[harmonic transition-state theory on r2SCAN+rVV10//rev-vdW-DF2] reaction RuCl2(CO)3* + AlH3* → RuCl(CO)3* + AlH3Cl* on the Al/Ru-terminated RuAl(110) surface (remark: the same calculation in rev-vdW-DF2 missed its lab check on barriers; a much lower path may exist; the path's real top is probably higher; only an estimate, as no saddle converged; the slab's lower magnetic state isn't used): log10 k_fwd (s⁻¹ per site, unit coverages) at 200 °C = -14.1, log10 k_fwd (s⁻¹ per site, unit coverages) at 300 °C = -9.3, log10 k_fwd (s⁻¹ per site, unit coverages) at 400 °C = -5.9, log10 of the reverse rate constant in s⁻¹ at 300 °C, per site at unit coverages = -13.6
[PBEsol + Kubo-Greenwood] NiAl (Pm-3m), randomly placed Mo atoms on Ni sites, 2.8 per 100 lattice sites, or 6% of the Ni sites, atoms at rest, averaged over directions: residual (zero-temperature) resistivity = 35.4 uOhm cm, ratio of residual resistivity ρ0 to defect content = 13 μΩ cm per % of sites
[r2SCAN] Ni5Al3 (No. 65), vacancy–oxygen complex (Va_Ni–O_i), Ni vacancy at Wyckoff 2a, a < b setting: ΔV_rel, 192-site supercell = 4.7 Å3, minimum interatomic distance between the defect atom and Al = 1.86 Å, d(O–vac) = 1.62 Å, Bader net charge of the oxygen atom forming the defect = -1.65 e
[RPBE//rev-vdW-DF2] reaction Zr(N(CH3)2)4* → Zr(N(CH3)2)3* + N(CH3)2* on Al-terminated D023-ZrAl3(110): activation barrier relative to the adsorbed reactant = 0.27 eV, apparent activation energy relative to the gas-phase reactant = 0.10 eV